Calculated properties

| Compound | Symmetry | Functional | Highest spin magnetic moment among all atomic sites [μB] |
|---|---|---|---|
| MgVF5 | C2/c, monoclinic | DFT-PBEsol | 1.862 |